{"formula": "MgCd3At8", "sg": "I-42m", "xc": "r2SCAN+D3(BJ)", "mean electron mass [m_e]": 0.18}
{"formula": "Hf3BN2", "sg": "Immm, no. 71", "case": "-2.25% biaxial strain in the (001) plane, other dimensions held", "xc": "CHGNet 0.3.0 (machine-learned potential)", "lowest optical phonon at the zone centre (negative if imaginary) [cm⁻¹]": 94.54}
{"formula": "VSc3O4Br4", "sg": "Fmm2, no. 42", "case": "at 1.5 GPa", "xc": "r2SCAN+D3(BJ)", "lattice constant a [Å]": 7.002, "lattice constant b [Å]": 7.739, "lattice constant c [Å]": 16.69, "density [g/cm³]": 4.181, "mean distance to the nearest neighbour [Å]": 2.207, "shortest distance from V to its first shell of neighbours [Å]": 1.978}
{"formula": "In4Ag3ZnZr4", "sg": "Imm2, no. 44", "xc": "DFT (PBEsol)", "longitudinal speed of sound in a polycrystal [km/s]": 4.640, "transverse speed of sound in a polycrystal [km/s]": 2.560, "elastic Debye temperature [K]": 314.6}
{"formula": "ZrHfS3Se", "sg": "Pm, no. 6", "case": "+2% uniaxial strain along [001]", "xc": "PET-OMat-S+D3(BJ) (machine-learned potential)", "volume [Å³/atom]": 22.7}
{"formula": "AlGaIn2As3P", "sg": "Cm, no. 8", "case": "-1% biaxial strain in the (001) plane", "xc": "HSE06 hybrid DFT", "computed smallest direct gap [eV]": 1.306, "energy relative to the unstrained cell [meV/atom]": 1.935, "mean in-plane stress, positive in tension [GPa]": -1.260}
{"formula": "AlIn5As3Sb3", "sg": "P3m1, no. 156", "xc": "r2SCAN meta-GGA", "lowest optical phonon at the zone centre (negative if imaginary) [cm⁻¹]": 25.67}
{"formula": "Cu3Fe", "sg": "P4/mmm, no. 123", "xc": "DFT (PBEsol)", "density of states within about 0.4 eV of the Fermi level [states/eV per atom]": 1.023, "shear modulus (Hill average) [GPa]": 57.71, "Young's modulus (Hill average) [GPa]": 155.3, "elastic constant C11 [GPa]": 201.8, "elastic constant C12 [GPa]": 159.5, "elastic constant C13 [GPa]": 142.3}